amorphous InGaZnO4 (cooled at 3 K/ps), O atom (bonded to 2 In and 1 Ga; 3.86 Å from the defect) at interstitial H (charge -1; as a hydroxyl; nearest metals Ga at 2.4 Å, Zn at 2.6 Å, Ga at 2.6 Å, In at 2.7 Å and In at 2.9 Å) / LAK on r2SCAN geometries (remark: such values missed their lab check; a learned potential made the glass; metals trap two of the electrons, and in HSE06 such forms are almost never as stable as charge +1; includes a lasting rearrangement of the glass) / ¹⁷O NMR quadrupolar coupling parameter C_Q 5.08 MHz